Computed values

Formula & Symmetry & Case & Theory & Result & experiment \\
\hline
Sn3VO5 & Pmmn & - & r²SCAN+U+rVV10 & D$_{calc}$ 6.08 g/cm3; formation energy ΔE$_{cp}$ relative to the most competing phases 62 meV atom⁻¹ & - \\
Y2ZrGeSe6 & C2/m & - & r²SCAN+rVV10 & D$_{calc}$ 5.07 g/cm3; formation energy ΔE$_{cp}$ relative to the most competing phases 62 meV atom⁻¹; cohesion energy 5.05 eV per atom & - \\
Bi$_{2}$NiO$_{5}$ & P-1 & - & r²SCAN+U+rVV10 & D$_{calc}$ 9.12 g/cm3; formation energy ΔE$_{cp}$ relative to the most competing phases 45 meV atom⁻¹ & - \\
Co$_{2}$InAlO$_{6}$ & P2$_{1}$/c & - & r²SCAN+U & D$_{calc}$ 5.61 g/cm3; formation energy ΔE$_{cp}$ relative to the most competing phases 42 meV atom⁻¹ & - \\
B$_{46}$C$_{13}$ & P1 & - & DFT-r2SCAN & D$_{calc}$ 2.58 g/cm3; formation energy ΔE$_{cp}$ relative to the most competing phases 18 meV atom⁻¹; cohesion energy 6.61 eV per atom & - \\
CaHgO$_{2}$ & R-3m & without spin polarization & DFT-r2SCAN & D$_{calc}$ 6.56 g/cm3; cohesion energy 3.98 eV per atom & - \\
Mn$_{4}$Fe$_{3}$S$_{7}$ & Pmmn & - & DFT-PBEsol & D$_{calc}$ 4.30 g/cm3; formation energy ΔE$_{cp}$ relative to the most competing phases 60 meV atom⁻¹; D(E$_{F}$) 0.69 per eV per atom & - \\
Na$_{2}$AgGaBi$_{2}$ & P3m1 & - & r²SCAN+rVV10 & D$_{calc}$ 6.99 g/cm3; formation energy ΔE$_{cp}$ relative to the most competing phases 54 meV atom⁻¹; cohesion energy 2.47 eV per atom; D(E$_{F}$) 0.27 per eV per atom & - \\
HoGaBr6 & R-3m & - & r²SCAN+rVV10 & D$_{calc}$ 3.41 g/cm3; formation energy ΔE$_{cp}$ relative to the most competing phases 147 meV atom⁻¹ & - \\
hexagonal dicobalt germanide & P6$_{3}$/mmc & - & DFT-r2SCAN & D$_{calc}$ 9.17 g/cm3; cohesion energy 4.35 eV per atom; D(E$_{F}$) 0.609 per eV per atom & density = 8.91 g/cm³ (hexagonal, theoretical) \\
TaFe$_{2}$As$_{3}$ & Pmc2$_{1}$ & - & r²SCAN+rVV10 & D$_{calc}$ 9.46 g/cm3; cohesion energy 4.85 eV per atom; D(E$_{F}$) 0.18 per eV per atom & - \\
Al$_{2}$CS & P-3m1 & - & r²SCAN+rVV10 & D$_{calc}$ 2.64 g/cm3; formation energy ΔE$_{cp}$ relative to the most competing phases -27 meV atom⁻¹; cohesion energy 5.30 eV per atom & - \\